Relaxed structures from a DFT study of these cases:
- the Σ35 (513)[11-2] symmetric tilt grain boundary in fcc Cu; pulled along its normal at 0 K with the lateral lattice held, 40-site bicrystal 4.4 Å across at its narrowest with boundaries 12 Å apart
- a perfect crystal of fcc Cu; pulled normal to (513) at 0 K with the lateral lattice held and no shear, in its smallest cell

They can include metastable forms, forms that only their symmetry keeps from distorting, and reference structures, such as a clean host or a free molecule. Many lattices were held, and may come from another functional. Learned potentials proposed many of the starting structures, and made any amorphous part.

A periodic cell (40 Cu atoms), relaxed in RPBE with the lattice held, which leaves a tensile stress of 4.5 GPa along z:
40
Lattice="4.5071 0 0 -0.7512 4.4441 0 0 0 26.1647" pbc="T T T"
Cu 0.508 0.963 0.002
Cu -0.084 3.14 1.238
Cu 2.229 1.902 1.641
Cu -0.053 0.818 2.455
Cu 1.5 4.085 2.994
Cu 3.721 2.949 3.699
Cu 1.498 1.791 4.288
Cu 3.739 0.647 4.967
Cu 0.748 3.939 5.573
Cu 2.995 2.795 6.238
Cu 0.754 1.646 6.85
Cu 3 0.501 7.515
Cu 0.01 3.793 8.121
Cu 2.251 2.65 8.8
Cu 0.028 1.491 9.389
Cu 2.251 0.355 10.093
Cu 3.804 3.621 10.635
Cu 1.521 2.537 11.444
Cu 3.834 1.3 11.85
Cu 1.661 0.379 13.084
Cu 3.237 3.475 13.086
Cu 3.831 1.298 14.321
Cu 1.517 2.536 14.724
Cu 3.8 3.619 15.536
Cu 2.246 0.354 16.075
Cu 0.024 1.489 16.781
Cu 2.247 2.647 17.371
Cu 0.006 3.791 18.048
Cu 2.997 0.498 18.655
Cu 0.75 1.644 19.32
Cu 2.991 2.792 19.932
Cu 0.744 3.937 20.597
Cu 3.735 0.644 21.204
Cu 1.493 1.788 21.881
Cu 3.717 2.946 22.471
Cu 1.494 4.082 23.176
Cu -0.059 0.815 23.717
Cu 2.224 1.901 24.525
Cu -0.09 3.137 24.932
Cu 2.084 4.058 26.162

A periodic cell (40 Cu atoms), relaxed in RPBE with the lattice held, which leaves a tensile stress of 7.8 GPa along z:
40
Lattice="4.5071 0 0 -0.7512 4.4441 0 0 0 26.9268" pbc="T T T"
Cu 0.542 1.003 -0.002
Cu 2.107 4.036 0.002
Cu -0.083 3.175 1.265
Cu 2.21 1.938 1.753
Cu -0.06 0.844 2.516
Cu 1.479 4.108 3.117
Cu 3.716 2.966 3.798
Cu 1.487 1.804 4.431
Cu 3.738 0.654 5.106
Cu 0.744 3.943 5.743
Cu 2.999 2.794 6.413
Cu 0.756 1.641 7.051
Cu 3.01 0.492 7.719
Cu 0.016 3.779 8.354
Cu 2.268 2.631 9.032
Cu 0.038 1.467 9.662
Cu 2.276 0.327 10.348
Cu 3.815 3.589 10.944
Cu 1.547 2.496 11.706
Cu 3.842 1.259 12.197
Cu 1.648 0.401 13.458
Cu 3.213 3.43 13.463
Cu 3.837 1.257 14.729
Cu 1.543 2.497 15.215
Cu 3.81 3.588 15.981
Cu 2.272 0.326 16.578
Cu 0.036 1.467 17.262
Cu 2.265 2.63 17.893
Cu 0.013 3.779 18.569
Cu 3.008 0.492 19.207
Cu 0.754 1.641 19.875
Cu 2.998 2.794 20.513
Cu 0.743 3.944 21.183
Cu 3.737 0.655 21.819
Cu 1.486 1.804 22.495
Cu 3.716 2.968 23.126
Cu 1.479 4.109 23.809
Cu -0.06 0.845 24.408
Cu 2.209 1.939 25.171
Cu -0.084 3.176 25.66

A periodic cell (40 Cu atoms), relaxed in RPBE with the lattice held, which leaves a tensile stress of 10.3 GPa along z:
40
Lattice="4.5071 0 0 -0.7512 4.4441 0 0 0 27.6888" pbc="T T T"
Cu 0.604 1.031 -0.001
Cu 2.149 3.967 0.008
Cu -0.067 3.198 1.299
Cu 2.2 1.976 1.886
Cu -0.058 0.86 2.589
Cu 1.466 4.131 3.249
Cu 3.715 2.98 3.91
Cu 1.479 1.817 4.579
Cu 3.736 0.661 5.256
Cu 0.738 3.949 5.916
Cu 2.996 2.793 6.591
Cu 0.751 1.64 7.252
Cu 3.01 0.484 7.926
Cu 0.011 3.773 8.588
Cu 2.268 2.615 9.262
Cu 0.031 1.454 9.934
Cu 2.28 0.301 10.594
Cu 3.802 3.574 11.253
Cu 1.547 2.457 11.959
Cu 3.814 1.239 12.545
Cu 3.145 3.409 13.844
Cu 1.598 0.478 13.85
Cu 3.816 1.241 15.143
Cu 1.548 2.462 15.73
Cu 3.805 3.576 16.434
Cu 2.28 0.307 17.092
Cu 0.033 1.458 17.755
Cu 2.268 2.622 18.423
Cu 0.012 3.779 19.1
Cu 3.01 0.49 19.761
Cu 0.753 1.645 20.435
Cu 2.997 2.801 21.095
Cu 0.74 3.954 21.772
Cu 3.739 0.667 22.43
Cu 1.481 1.824 23.109
Cu 3.717 2.985 23.778
Cu 1.468 4.139 24.437
Cu -0.054 0.868 25.098
Cu 2.201 1.984 25.804
Cu -0.064 3.203 26.39

A periodic cell (40 Cu atoms), relaxed in RPBE with the lattice held, which leaves a tensile stress of 12.0 GPa along z:
40
Lattice="4.5071 0 0 -0.7512 4.4441 0 0 0 28.4509" pbc="T T T"
Cu 0.676 1.048 -0.002
Cu -0.048 3.214 1.336
Cu 2.191 2.022 2.029
Cu -0.05 0.877 2.675
Cu 1.458 4.163 3.393
Cu 3.717 2.995 4.03
Cu 1.476 1.838 4.735
Cu 3.736 0.673 5.413
Cu 0.734 3.96 6.089
Cu 2.994 2.802 6.776
Cu 0.749 1.645 7.446
Cu 3.008 0.487 8.133
Cu 0.007 3.773 8.809
Cu 2.266 2.609 9.487
Cu 0.025 1.451 10.193
Cu 2.283 0.284 10.829
Cu 3.792 3.57 11.547
Cu 1.55 2.425 12.194
Cu 3.79 1.231 12.885
Cu 1.555 0.632 14.222
Cu 3.067 3.397 14.223
Cu 3.791 1.23 15.56
Cu 1.551 2.423 16.253
Cu 3.794 3.569 16.898
Cu 2.286 0.282 17.617
Cu 0.025 1.45 18.254
Cu 2.269 2.607 18.959
Cu 0.007 3.772 19.636
Cu 3.01 0.485 20.314
Cu 0.749 1.644 20.999
Cu 2.995 2.801 21.671
Cu 0.734 3.958 22.357
Cu 3.738 0.672 23.033
Cu 1.477 1.836 23.711
Cu 3.718 2.994 24.416
Cu 1.459 4.161 25.054
Cu -0.049 0.876 25.769
Cu 2.193 2.019 26.418
Cu -0.048 3.214 27.109
Cu 2.187 3.806 28.448

A periodic cell (40 Cu atoms), relaxed in RPBE with the lattice held, which leaves a tensile stress of 13.1 GPa along z:
40
Lattice="4.5071 0 0 -0.7512 4.4441 0 0 0 29.213" pbc="T T T"
Cu 2.194 3.558 -0.002
Cu -0.04 3.208 1.385
Cu 2.183 2.042 2.186
Cu -0.044 0.871 2.79
Cu 1.452 4.175 3.551
Cu 3.719 2.993 4.166
Cu 1.474 1.844 4.9
Cu 3.737 0.671 5.578
Cu 0.731 3.959 6.268
Cu 2.993 2.798 6.96
Cu 0.748 1.64 7.639
Cu 3.01 0.479 8.332
Cu 0.005 3.767 9.021
Cu 2.267 2.595 9.7
Cu 0.023 1.445 10.433
Cu 2.29 0.263 11.048
Cu 3.786 3.568 11.808
Cu 1.557 2.395 12.414
Cu 3.78 1.23 13.215
Cu 1.545 0.882 14.605
Cu 2.97 3.382 14.605
Cu 3.78 1.232 15.992
Cu 1.556 2.398 16.791
Cu 3.784 3.569 17.397
Cu 2.289 0.267 18.156
Cu 0.022 1.448 18.773
Cu 2.267 2.598 19.506
Cu 0.004 3.77 20.184
Cu 3.009 0.483 20.873
Cu 0.748 1.643 21.566
Cu 2.993 2.802 22.245
Cu 0.731 3.962 22.938
Cu 3.735 0.675 23.627
Cu 1.473 1.847 24.306
Cu 3.718 2.997 25.039
Cu 1.451 4.179 25.655
Cu -0.044 0.875 26.414
Cu 2.184 2.047 27.02
Cu -0.04 3.212 27.821
Cu 0.772 1.06 29.209

A periodic cell (40 Cu atoms), relaxed in RPBE with the lattice held, which leaves a tensile stress of 14.1 GPa along z:
40
Lattice="4.5071 0 0 -0.7512 4.4441 0 0 0 29.9751" pbc="T T T"
Cu -0.015 3.203 1.429
Cu 2.2 2.074 2.313
Cu -0.021 0.878 2.918
Cu 1.467 4.195 3.704
Cu 3.734 3.002 4.307
Cu 1.488 1.856 5.059
Cu 3.749 0.68 5.746
Cu 0.742 3.967 6.442
Cu 3.004 2.804 7.147
Cu 0.757 1.644 7.83
Cu 3.019 0.481 8.534
Cu 0.012 3.768 9.231
Cu 2.274 2.591 9.918
Cu 0.028 1.447 10.668
Cu 2.295 0.254 11.274
Cu 3.782 3.57 12.06
Cu 1.56 2.375 12.665
Cu 3.775 1.245 13.546
Cu 1.541 1.056 14.982
Cu 2.925 3.395 14.98
Cu 3.775 1.244 16.417
Cu 1.559 2.376 17.299
Cu 3.781 3.572 17.902
Cu 2.293 0.255 18.688
Cu 0.026 1.447 19.292
Cu 2.272 2.591 20.044
Cu 0.011 3.769 20.73
Cu 3.018 0.482 21.428
Cu 0.756 1.645 22.133
Cu 3.004 2.804 22.815
Cu 0.742 3.968 23.518
Cu 3.749 0.681 24.217
Cu 1.487 1.859 24.903
Cu 3.733 3.002 25.654
Cu 1.466 4.195 26.259
Cu -0.022 0.877 27.045
Cu 2.2 2.074 27.649
Cu -0.014 3.203 28.533
Cu 0.834 1.053 29.966
Cu 2.22 3.389 29.968

A periodic cell (40 Cu atoms), relaxed in RPBE with the lattice held, which leaves a tensile stress of 14.5 GPa along z:
40
Lattice="4.5071 0 0 -0.7512 4.4441 0 0 0 30.3561" pbc="T T T"
Cu -0.008 3.191 1.452
Cu 2.205 2.089 2.379
Cu -0.016 0.88 2.989
Cu 1.47 4.203 3.783
Cu 3.735 3.005 4.385
Cu 1.49 1.863 5.142
Cu 3.752 0.683 5.83
Cu 0.744 3.97 6.533
Cu 3.007 2.805 7.242
Cu 0.758 1.646 7.925
Cu 3.02 0.481 8.635
Cu 0.012 3.768 9.337
Cu 2.274 2.587 10.025
Cu 0.029 1.447 10.786
Cu 2.293 0.248 11.383
Cu 3.779 3.572 12.184
Cu 1.56 2.364 12.79
Cu 3.773 1.26 13.713
Cu 1.537 1.132 15.171
Cu 2.933 3.416 15.161
Cu 3.772 1.258 16.627
Cu 1.559 2.359 17.557
Cu 3.78 3.568 18.169
Cu 2.294 0.245 18.963
Cu 0.029 1.443 19.564
Cu 2.275 2.585 20.32
Cu 0.013 3.765 21.011
Cu 3.021 0.479 21.714
Cu 0.759 1.644 22.422
Cu 3.007 2.803 23.106
Cu 0.746 3.968 23.814
Cu 3.753 0.681 24.517
Cu 1.49 1.862 25.206
Cu 3.737 3.003 25.964
Cu 1.471 4.201 26.563
Cu -0.015 0.878 27.359
Cu 2.205 2.086 27.969
Cu -0.009 3.189 28.893
Cu 0.834 1.032 30.345
Cu 2.227 3.319 30.351

A periodic cell (40 Cu atoms), relaxed in RPBE with the lattice held, which leaves a tensile stress of 14.7 GPa along z:
40
Lattice="4.5071 0 0 -0.7512 4.4441 0 0 0 30.5467" pbc="T T T"
Cu 0.831 1.018 0.005
Cu 2.238 3.282 -0.003
Cu 0.003 3.18 1.464
Cu 2.217 2.096 2.414
Cu -0.002 0.88 3.022
Cu 1.483 4.209 3.826
Cu 3.749 3.006 4.422
Cu 1.501 1.867 5.184
Cu 3.763 0.686 5.874
Cu 0.754 3.972 6.58
Cu 3.015 2.807 7.29
Cu 0.765 1.648 7.974
Cu 3.025 0.484 8.685
Cu 0.016 3.769 9.39
Cu 2.279 2.588 10.08
Cu 0.031 1.448 10.84
Cu 2.295 0.247 11.438
Cu 3.779 3.573 12.242
Cu 1.559 2.36 12.852
Cu 3.771 1.27 13.796
Cu 2.94 3.43 15.246
Cu 1.533 1.17 15.264
Cu 3.768 1.267 16.729
Cu 1.554 2.345 17.689
Cu 3.773 3.563 18.303
Cu 2.288 0.236 19.103
Cu 0.024 1.438 19.701
Cu 2.272 2.577 20.461
Cu 0.009 3.76 21.153
Cu 3.018 0.475 21.858
Cu 0.757 1.64 22.568
Cu 3.006 2.798 23.254
Cu 0.745 3.964 23.962
Cu 3.754 0.678 24.667
Cu 1.493 1.859 25.359
Cu 3.74 3.001 26.118
Cu 1.476 4.202 26.719
Cu -0.008 0.877 27.516
Cu 2.212 2.091 28.131
Cu 0.001 3.179 29.08

A periodic cell (1 Cu atom), relaxed in r2SCAN with the lattice held, which leaves a tensile stress of 0.8 GPa along z:
1
Lattice="0 2.2251 -1.2112 -0.7313 -0.1236 2.4224 1.4627 0.9889 1.8168" pbc="T T T"
Cu 0 0 0

A periodic cell (1 Cu atom), relaxed in r2SCAN with the lattice held, which leaves a tensile stress of 7.0 GPa along z:
1
Lattice="0 2.2251 -1.2475 -0.7313 -0.1236 2.4951 1.4627 0.9889 1.8713" pbc="T T T"
Cu 0 0 0

A periodic cell (1 Cu atom), relaxed in r2SCAN with the lattice held, which leaves a tensile stress of 11.9 GPa along z:
1
Lattice="0 2.2251 -1.2839 -0.7313 -0.1236 2.5678 1.4627 0.9889 1.9258" pbc="T T T"
Cu 0 0 0

A periodic cell (1 Cu atom), relaxed in r2SCAN with the lattice held, which leaves a tensile stress of 15.7 GPa along z:
1
Lattice="0 2.2251 -1.3202 -0.7313 -0.1236 2.6404 1.4627 0.9889 1.9803" pbc="T T T"
Cu 0 0 0

A periodic cell (1 Cu atom), relaxed in r2SCAN with the lattice held, which leaves a tensile stress of 18.4 GPa along z:
1
Lattice="0 2.2251 -1.3566 -0.7313 -0.1236 2.7131 1.4627 0.9889 2.0348" pbc="T T T"
Cu 0 0 0

A periodic cell (1 Cu atom), relaxed in r2SCAN with the lattice held, which leaves a tensile stress of 20.2 GPa along z:
1
Lattice="0 2.2251 -1.3929 -0.7313 -0.1236 2.7858 1.4627 0.9889 2.0893" pbc="T T T"
Cu 0 0 0

A periodic cell (1 Cu atom), relaxed in r2SCAN with the lattice held, which leaves a tensile stress of 21.4 GPa along z:
1
Lattice="0 2.2251 -1.4292 -0.7313 -0.1236 2.8585 1.4627 0.9889 2.1438" pbc="T T T"
Cu 0 0 0

A periodic cell (1 Cu atom), relaxed in r2SCAN with the lattice held, which leaves a tensile stress of 22.3 GPa along z:
1
Lattice="0 2.2251 -1.4656 -0.7313 -0.1236 2.9311 1.4627 0.9889 2.1983" pbc="T T T"
Cu 0 0 0

A periodic cell (1 Cu atom), relaxed in r2SCAN with the lattice held, which leaves a tensile stress of 22.8 GPa along z:
1
Lattice="0 2.2251 -1.5019 -0.7313 -0.1236 3.0038 1.4627 0.9889 2.2529" pbc="T T T"
Cu 0 0 0

A periodic cell (1 Cu atom), relaxed in r2SCAN with the lattice held, which leaves a tensile stress of 23.0 GPa along z:
1
Lattice="0 2.2251 -1.5382 -0.7313 -0.1236 3.0765 1.4627 0.9889 2.3074" pbc="T T T"
Cu 0 0 0

A periodic cell (1 Cu atom), relaxed in r2SCAN with the lattice held, which leaves a tensile stress of 22.9 GPa along z:
1
Lattice="0 2.2251 -1.6109 -0.7313 -0.1236 3.2218 1.4627 0.9889 2.4164" pbc="T T T"
Cu 0 0 0

A periodic cell (1 Cu atom), relaxed in r2SCAN with the lattice held, which leaves a tensile stress of 22.7 GPa along z:
1
Lattice="0 2.2251 -1.6472 -0.7313 -0.1236 3.2945 1.4627 0.9889 2.4709" pbc="T T T"
Cu 0 0 0

A periodic cell (1 Cu atom), relaxed in r2SCAN with the lattice held, which leaves a tensile stress of 22.3 GPa along z:
1
Lattice="0 2.2251 -1.6836 -0.7313 -0.1236 3.3672 1.4627 0.9889 2.5254" pbc="T T T"
Cu 0 0 0

A periodic cell (1 Cu atom), relaxed in r2SCAN with the lattice held, which leaves a tensile stress of 23.0 GPa along z:
1
Lattice="0 2.2251 -1.5837 -0.7313 -0.1236 3.1673 1.4627 0.9889 2.3755" pbc="T T T"
Cu 0 0 0

A periodic cell (1 Cu atom), relaxed in PBEsol with the lattice held, which leaves a tensile stress of 0.8 GPa along z:
1
Lattice="0 2.2167 -1.2066 -0.7286 -0.1231 2.4132 1.4571 0.9852 1.8099" pbc="T T T"
Cu 0 0 0

A periodic cell (1 Cu atom), relaxed in PBEsol with the lattice held, which leaves a tensile stress of 7.1 GPa along z:
1
Lattice="0 2.2167 -1.2428 -0.7286 -0.1231 2.4856 1.4571 0.9852 1.8642" pbc="T T T"
Cu 0 0 0

A periodic cell (1 Cu atom), relaxed in PBEsol with the lattice held, which leaves a tensile stress of 12.1 GPa along z:
1
Lattice="0 2.2167 -1.279 -0.7286 -0.1231 2.558 1.4571 0.9852 1.9185" pbc="T T T"
Cu 0 0 0

A periodic cell (1 Cu atom), relaxed in PBEsol with the lattice held, which leaves a tensile stress of 16.1 GPa along z:
1
Lattice="0 2.2167 -1.3152 -0.7286 -0.1231 2.6304 1.4571 0.9852 1.9728" pbc="T T T"
Cu 0 0 0

A periodic cell (1 Cu atom), relaxed in PBEsol with the lattice held, which leaves a tensile stress of 18.9 GPa along z:
1
Lattice="0 2.2167 -1.3514 -0.7286 -0.1231 2.7028 1.4571 0.9852 2.0271" pbc="T T T"
Cu 0 0 0

A periodic cell (1 Cu atom), relaxed in PBEsol with the lattice held, which leaves a tensile stress of 20.7 GPa along z:
1
Lattice="0 2.2167 -1.3876 -0.7286 -0.1231 2.7752 1.4571 0.9852 2.0814" pbc="T T T"
Cu 0 0 0

A periodic cell (1 Cu atom), relaxed in PBEsol with the lattice held, which leaves a tensile stress of 22.0 GPa along z:
1
Lattice="0 2.2167 -1.4238 -0.7286 -0.1231 2.8476 1.4571 0.9852 2.1357" pbc="T T T"
Cu 0 0 0

A periodic cell (1 Cu atom), relaxed in PBEsol with the lattice held, which leaves a tensile stress of 23.0 GPa along z:
1
Lattice="0 2.2167 -1.46 -0.7286 -0.1231 2.92 1.4571 0.9852 2.19" pbc="T T T"
Cu 0 0 0

A periodic cell (1 Cu atom), relaxed in PBEsol with the lattice held, which leaves a tensile stress of 23.6 GPa along z:
1
Lattice="0 2.2167 -1.4962 -0.7286 -0.1231 2.9924 1.4571 0.9852 2.2443" pbc="T T T"
Cu 0 0 0

A periodic cell (1 Cu atom), relaxed in PBEsol with the lattice held, which leaves a tensile stress of 23.9 GPa along z:
1
Lattice="0 2.2167 -1.5324 -0.7286 -0.1231 3.0648 1.4571 0.9852 2.2986" pbc="T T T"
Cu 0 0 0

A periodic cell (1 Cu atom), relaxed in PBEsol with the lattice held, which leaves a tensile stress of 23.9 GPa along z:
1
Lattice="0 2.2167 -1.6048 -0.7286 -0.1231 3.2096 1.4571 0.9852 2.4072" pbc="T T T"
Cu 0 0 0

A periodic cell (1 Cu atom), relaxed in PBEsol with the lattice held, which leaves a tensile stress of 23.8 GPa along z:
1
Lattice="0 2.2167 -1.641 -0.7286 -0.1231 3.282 1.4571 0.9852 2.4615" pbc="T T T"
Cu 0 0 0

A periodic cell (1 Cu atom), relaxed in PBEsol with the lattice held, which leaves a tensile stress of 23.5 GPa along z:
1
Lattice="0 2.2167 -1.6772 -0.7286 -0.1231 3.3544 1.4571 0.9852 2.5158" pbc="T T T"
Cu 0 0 0

A periodic cell (1 Cu atom), relaxed in PBEsol with the lattice held, which leaves a tensile stress of 23.9 GPa along z:
1
Lattice="0 2.2167 -1.5776 -0.7286 -0.1231 3.1553 1.4571 0.9852 2.3665" pbc="T T T"
Cu 0 0 0

A periodic cell (1 Cu atom), relaxed in RPBE with the lattice held, which leaves a tensile stress of 0.8 GPa along z:
1
Lattice="0 2.2855 -1.2441 -0.7512 -0.127 2.4882 1.5024 1.0158 1.8661" pbc="T T T"
Cu 0 0 0

A periodic cell (1 Cu atom), relaxed in RPBE with the lattice held, which leaves a tensile stress of 5.4 GPa along z:
1
Lattice="0 2.2855 -1.2814 -0.7512 -0.127 2.5628 1.5024 1.0158 1.9221" pbc="T T T"
Cu 0 0 0

A periodic cell (1 Cu atom), relaxed in RPBE with the lattice held, which leaves a tensile stress of 9.1 GPa along z:
1
Lattice="0 2.2855 -1.3187 -0.7512 -0.127 2.6375 1.5024 1.0158 1.9781" pbc="T T T"
Cu 0 0 0

A periodic cell (1 Cu atom), relaxed in RPBE with the lattice held, which leaves a tensile stress of 12.0 GPa along z:
1
Lattice="0 2.2855 -1.3561 -0.7512 -0.127 2.7121 1.5024 1.0158 2.0341" pbc="T T T"
Cu 0 0 0

A periodic cell (1 Cu atom), relaxed in RPBE with the lattice held, which leaves a tensile stress of 14.0 GPa along z:
1
Lattice="0 2.2855 -1.3934 -0.7512 -0.127 2.7868 1.5024 1.0158 2.0901" pbc="T T T"
Cu 0 0 0

A periodic cell (1 Cu atom), relaxed in RPBE with the lattice held, which leaves a tensile stress of 15.3 GPa along z:
1
Lattice="0 2.2855 -1.4307 -0.7512 -0.127 2.8614 1.5024 1.0158 2.1461" pbc="T T T"
Cu 0 0 0

A periodic cell (1 Cu atom), relaxed in RPBE with the lattice held, which leaves a tensile stress of 16.3 GPa along z:
1
Lattice="0 2.2855 -1.468 -0.7512 -0.127 2.936 1.5024 1.0158 2.202" pbc="T T T"
Cu 0 0 0

A periodic cell (1 Cu atom), relaxed in RPBE with the lattice held, which leaves a tensile stress of 17.0 GPa along z:
1
Lattice="0 2.2855 -1.5053 -0.7512 -0.127 3.0107 1.5024 1.0158 2.258" pbc="T T T"
Cu 0 0 0

A periodic cell (1 Cu atom), relaxed in RPBE with the lattice held, which leaves a tensile stress of 17.4 GPa along z:
1
Lattice="0 2.2855 -1.5427 -0.7512 -0.127 3.0853 1.5024 1.0158 2.314" pbc="T T T"
Cu 0 0 0

A periodic cell (1 Cu atom), relaxed in RPBE with the lattice held, which leaves a tensile stress of 17.6 GPa along z:
1
Lattice="0 2.2855 -1.58 -0.7512 -0.127 3.16 1.5024 1.0158 2.37" pbc="T T T"
Cu 0 0 0

A periodic cell (1 Cu atom), relaxed in RPBE with the lattice held, which leaves a tensile stress of 17.6 GPa along z:
1
Lattice="0 2.2855 -1.6173 -0.7512 -0.127 3.2346 1.5024 1.0158 2.426" pbc="T T T"
Cu 0 0 0

A periodic cell (1 Cu atom), relaxed in RPBE with the lattice held, which leaves a tensile stress of 17.5 GPa along z:
1
Lattice="0 2.2855 -1.6546 -0.7512 -0.127 3.3093 1.5024 1.0158 2.482" pbc="T T T"
Cu 0 0 0

A periodic cell (1 Cu atom), relaxed in RPBE with the lattice held, which leaves a tensile stress of 17.3 GPa along z:
1
Lattice="0 2.2855 -1.692 -0.7512 -0.127 3.3839 1.5024 1.0158 2.5379" pbc="T T T"
Cu 0 0 0

A periodic cell (1 Cu atom), relaxed in RPBE with the lattice held, which leaves a tensile stress of 17.0 GPa along z:
1
Lattice="0 2.2855 -1.7293 -0.7512 -0.127 3.4586 1.5024 1.0158 2.5939" pbc="T T T"
Cu 0 0 0

A periodic cell (1 Cu atom), relaxed in RPBE with the lattice held, which leaves a tensile stress of 17.5 GPa along z:
1
Lattice="0 2.2855 -1.6266 -0.7512 -0.127 3.2533 1.5024 1.0158 2.44" pbc="T T T"
Cu 0 0 0
